Simulation summary

According to ωB97X-D3(BJ), gaseous Ru(O)H2⁺ (quartet, rearranged, cation of: dihydridooxoruthenium) has a Ru-O distance of 1.780 Å and a shortest Ru-H distance of 1.554 Å.

According to r²SCAN+rVV10, Cu(111) with Zr in a quarter of its top layer (remark: the added element's arrangement is assumed) has a d-band centre of top-layer Cu relative to the Fermi level of -3.36 eV and a d-band centre of top-layer Zr relative to the Fermi level of 0.28 eV.